{"formula": "ZnInGaO4 (indium gallium zinc oxide)", "sg": "R3m, no. 160", "case": "Fe_Zn, ordered model, charge +1, 5 unpaired electrons, no free-carrier scattering, 1e20 defects/cm³, averaged over directions", "xc": "r2SCAN + T-matrix and Boltzmann transport", "remark": "this method missed its lab check on dopants that give free carriers; the defect's scattering is probably a little low; leaves out scattering by the defect's spin or reorientation; the real, disordered material conducts heat much less well", "κL (300 K, defect IFC perturbation only) [W/(m·K)]": 23.9}
{"formula": "wurtzite GaN", "sg": "P63mc", "case": "As on N's site, charge +1, 1 unpaired electron, no free-carrier scattering, averaged over directions", "xc": "HSE06 (partly with r2SCAN force constants) + T-matrix and Boltzmann transport", "remark": "the same calculation in r2SCAN missed its lab check on dopants that give free carriers; the defect's scattering is probably a little low; leaves out scattering by the defect's spin or reorientation; rough, as it's largely extrapolated to long waves; rough, as its electronic state depends on the k-points", "κ_lat(300 K) at a defect concentration of 1×10²¹ cm⁻³ [W/(m·K)]": 23.2}
{"formula": "3C-SiC", "sg": "F-43m", "case": "In on Si's site, charge -1, no free-carrier scattering, 1e20 defects/cm³", "xc": "PBEsol (partly with r2SCAN force constants) + T-matrix and Boltzmann transport", "remark": "the same calculation in r2SCAN missed its lab check on dopants that give free carriers; may not be converged in the phonon mesh; from a small supercell, whose images affect the defect strongly", "κL (300 K, defect mass perturbation only) [W/(m·K)]": 197}
{"formula": "m-hafnium oxide", "case": "W_Hf, charge +2, no free-carrier scattering, averaged over directions", "xc": "r2SCAN + T-matrix and Boltzmann transport", "remark": "this method missed its lab check on dopants that give free carriers; the defect's scattering is probably a little low; the change in the bonds probably reaches beyond the atoms calculated; the host's anharmonic force constants fit less well than usual", "lattice thermal conductivity κL (300 K, 1e17 defects/cm³) [W/(m·K)]": 13.0, "300 K lattice thermal conductivity at a defect density of 1E18 cm-3 [W/(m·K)]": 13.0, "κL at 300 K with 1 × 10¹⁹ defects/cm³ [W/(m·K)]": 12.9, "phonon thermal conductivity at 300 K and a defect density of 1 × 10²⁰ cm⁻³ [W/(m·K)]": 12.0, "κ_lat(300 K) at a defect concentration of 1×10²¹ cm⁻³ [W/(m·K)]": 8.34}
{"formula": "cubic boron nitride", "case": "vacant N lattice site, charge +3, no free-carrier scattering", "xc": "HSE06 (partly with r2SCAN force constants) + T-matrix and Boltzmann transport", "remark": "the same calculation in r2SCAN missed its lab check on dopants that give free carriers; the defect's scattering is probably a little low; a lower structure may have been missed; this charge state may not be the stable one", "lattice thermal conductivity κL (300 K, 1e17 defects/cm³) [W/(m·K)]": 901, "300 K lattice thermal conductivity at a defect density of 1E18 cm-3 [W/(m·K)]": 865, "κL at 300 K with 1 × 10¹⁹ defects/cm³ [W/(m·K)]": 658, "phonon thermal conductivity at 300 K and a defect density of 1 × 10²⁰ cm⁻³ [W/(m·K)]": 292, "κ_lat(300 K) at a defect concentration of 1×10²¹ cm⁻³ [W/(m·K)]": 95.5}
{"formula": "GaAs (gallium arsenide)", "case": "Ni_i, neutral", "xc": "r2SCAN + T-matrix and Boltzmann transport", "remark": "this method missed its lab check", "lattice thermal conductivity κL (300 K, 1e17 defects/cm³) [W/(m·K)]": 42.5, "300 K lattice thermal conductivity at a defect density of 1E18 cm-3 [W/(m·K)]": 42.0, "κL at 300 K with 1 × 10¹⁹ defects/cm³ [W/(m·K)]": 38.1, "phonon thermal conductivity at 300 K and a defect density of 1 × 10²⁰ cm⁻³ [W/(m·K)]": 24.8, "κ_lat(300 K) at a defect concentration of 1×10²¹ cm⁻³ [W/(m·K)]": 11.4}
{"formula": "C", "sg": "Fd-3m", "case": "Mn on C's site, charge -1, no free-carrier scattering", "xc": "HSE06 (partly with r2SCAN force constants) + T-matrix and Boltzmann transport", "remark": "the same calculation in r2SCAN missed its lab check on dopants that give free carriers; rough, as it's largely extrapolated to long waves; from a small supercell, whose images affect the defect strongly", "κ_lat(300 K) at a defect concentration of 1×10²¹ cm⁻³ [W/(m·K)]": 216}
{"formula": "MgO (magnesium oxide)", "case": "P_O, charge -1, no free-carrier scattering, 1e20 defects/cm³", "xc": "r2SCAN + T-matrix and Boltzmann transport", "remark": "this method missed its lab check on dopants that give free carriers; the defect's scattering is probably a little low", "lattice thermal conductivity at 300 K with a boundary scattering length of 20 nm [W/(m·K)]": 14.9, "lattice thermal conductivity at 300 K with a boundary scattering length of 100 nm [W/(m·K)]": 22.5, "lattice thermal conductivity at 300 K with a boundary scattering length of 1000 nm [W/(m·K)]": 30.4}
{"formula": "zinc-blende GaP", "sg": "F-43m", "case": "Ge on Ga's site, charge +1, no free-carrier scattering", "xc": "HSE06 (partly with r2SCAN force constants) + T-matrix and Boltzmann transport", "remark": "the same calculation in r2SCAN missed its lab check on dopants that give free carriers; the defect's scattering is probably a little low", "lattice thermal conductivity κL (300 K, 1e17 defects/cm³) [W/(m·K)]": 114, "300 K lattice thermal conductivity at a defect density of 1E18 cm-3 [W/(m·K)]": 114, "κL at 300 K with 1 × 10¹⁹ defects/cm³ [W/(m·K)]": 113, "phonon thermal conductivity at 300 K and a defect density of 1 × 10²⁰ cm⁻³ [W/(m·K)]": 104, "κ_lat(300 K) at a defect concentration of 1×10²¹ cm⁻³ [W/(m·K)]": 70.4}
{"formula": "B3 aluminum phosphide", "case": "Mg_Al, charge -1, no free-carrier scattering", "xc": "PBEsol (partly with r2SCAN force constants) + T-matrix and Boltzmann transport", "remark": "the same calculation in r2SCAN missed its lab check on dopants that give free carriers; the defect's scattering is probably a little low", "lattice thermal conductivity κL (300 K, 1e17 defects/cm³) [W/(m·K)]": 82.6, "300 K lattice thermal conductivity at a defect density of 1E18 cm-3 [W/(m·K)]": 82.3, "κL at 300 K with 1 × 10¹⁹ defects/cm³ [W/(m·K)]": 79.0, "phonon thermal conductivity at 300 K and a defect density of 1 × 10²⁰ cm⁻³ [W/(m·K)]": 61.6, "κ_lat(300 K) at a defect concentration of 1×10²¹ cm⁻³ [W/(m·K)]": 31.6}
{"formula": "AlN (aluminum nitride)", "case": "Ce_Al, charge +1, no free-carrier scattering, 1e20 defects/cm³, averaged over directions", "xc": "HSE06 (partly with r2SCAN force constants) + T-matrix and Boltzmann transport", "remark": "the same calculation in r2SCAN missed its lab check on dopants that give free carriers", "κL (300 K, defect mass perturbation only) [W/(m·K)]": 132}
{"formula": "bixbyite indium oxide", "sg": "Ia-3, no. 206", "case": "Ge_In, S6-symmetric In site, charge +1, no free-carrier scattering", "xc": "PBEsol (partly with r2SCAN force constants) + T-matrix and Boltzmann transport", "remark": "the same calculation in r2SCAN missed its lab check on dopants that give free carriers; the defect's scattering is probably a little low", "lattice thermal conductivity κL (300 K, 1e17 defects/cm³) [W/(m·K)]": 12.8, "300 K lattice thermal conductivity at a defect density of 1E18 cm-3 [W/(m·K)]": 12.8, "κL at 300 K with 1 × 10¹⁹ defects/cm³ [W/(m·K)]": 12.7, "phonon thermal conductivity at 300 K and a defect density of 1 × 10²⁰ cm⁻³ [W/(m·K)]": 12.2, "κ_lat(300 K) at a defect concentration of 1×10²¹ cm⁻³ [W/(m·K)]": 9.66}
{"formula": "α-alumina", "sg": "R-3c, no. 167", "case": "Se_O, neutral, 1e20 defects/cm³, averaged over directions", "xc": "PBEsol (partly with r2SCAN force constants) + T-matrix and Boltzmann transport", "remark": "the same calculation in r2SCAN missed its lab check", "κL (300 K, defect mass perturbation only) [W/(m·K)]": 30.1, "κL (300 K, defect IFC perturbation only) [W/(m·K)]": 29.2}
{"formula": "zinc-blende InP", "sg": "F-43m", "case": "Ag on In's site, charge -2, no free-carrier scattering, 1e20 defects/cm³", "xc": "r2SCAN + T-matrix and Boltzmann transport", "remark": "this method missed its lab check on dopants that give free carriers; the defect's scattering is probably a little low; the change in the bonds probably reaches beyond the atoms calculated", "lattice thermal conductivity at 300 K with a boundary scattering length of 20 nm [W/(m·K)]": 3.77, "lattice thermal conductivity at 300 K with a boundary scattering length of 100 nm [W/(m·K)]": 8.55, "lattice thermal conductivity at 300 K with a boundary scattering length of 1000 nm [W/(m·K)]": 18.1}
{"formula": "wurtzite beryllium oxide", "case": "Ga_Be, charge +1, no free-carrier scattering, 1e20 defects/cm³, averaged over directions", "xc": "PBEsol (partly with r2SCAN force constants) + T-matrix and Boltzmann transport", "remark": "the same calculation in r2SCAN missed its lab check on dopants that give free carriers; the defect's scattering is probably a little low", "κL (300 K, defect IFC perturbation only) [W/(m·K)]": 269}
{"formula": "β-silicon nitride", "sg": "P6_3/m, no. 176", "case": "Er_Si, charge -1, no free-carrier scattering, 1e20 defects/cm³, averaged over directions", "xc": "PBEsol (partly with r2SCAN force constants) + T-matrix and Boltzmann transport", "remark": "the same calculation in r2SCAN missed its lab check on dopants that give free carriers; the defect's scattering is probably a little low; this method makes the pure crystal's conductivity far too high", "κL (300 K, defect IFC perturbation only) [W/(m·K)]": 59.9}
{"formula": "diamond cubic Si", "sg": "Fd-3m", "case": "interstitial Fe, charge +1, 3 unpaired electrons, no free-carrier scattering, 1e20 defects/cm³", "xc": "r2SCAN + T-matrix and Boltzmann transport", "remark": "this method missed its lab check on dopants that give free carriers; leaves out scattering by the defect's spin or reorientation; rough, as its electronic state depends on the k-points", "lattice thermal conductivity at 300 K with a boundary scattering length of 20 nm [W/(m·K)]": 13.8, "lattice thermal conductivity at 300 K with a boundary scattering length of 100 nm [W/(m·K)]": 26.7, "lattice thermal conductivity at 300 K with a boundary scattering length of 1000 nm [W/(m·K)]": 42.7}
{"formula": "zinc-blende Ge0.5Si0.5", "case": "La_Ge, ordered model, charge -1, La relaxed off the site, like an interstitial beside a vacancy, no free-carrier scattering", "xc": "r2SCAN + T-matrix and Boltzmann transport", "remark": "this method missed its lab check on dopants that give free carriers; rough, as it's largely extrapolated to long waves; the real, disordered material conducts heat much less well; rough, as an atom is too loosely held to be harmonic", "κ_lat(300 K) at a defect concentration of 1×10²¹ cm⁻³ [W/(m·K)]": 6.51}
{"formula": "alpha-gallium oxide", "sg": "R-3c, no. 167", "case": "P_Ga, neutral, 1e20 defects/cm³", "xc": "HSE06 (partly with r2SCAN force constants) + T-matrix and Boltzmann transport", "remark": "the same calculation in r2SCAN missed its lab check", "κ_lat perpendicular to c at 300 K [W/(m·K)]": 12.5, "lattice thermal conductivity along the c axis at 300 K [W/(m·K)]": 13.3}
{"formula": "rutile tin dioxide", "sg": "P4_2/mnm, no. 136", "case": "Si_Sn, neutral, 1e20 defects/cm³, averaged over directions", "xc": "HSE06 (partly with r2SCAN force constants) + T-matrix and Boltzmann transport", "remark": "the same calculation in r2SCAN missed its lab check", "lattice thermal conductivity at 300 K with a boundary scattering length of 20 nm [W/(m·K)]": 10.6, "lattice thermal conductivity at 300 K with a boundary scattering length of 100 nm [W/(m·K)]": 19.4, "lattice thermal conductivity at 300 K with a boundary scattering length of 1000 nm [W/(m·K)]": 30.5}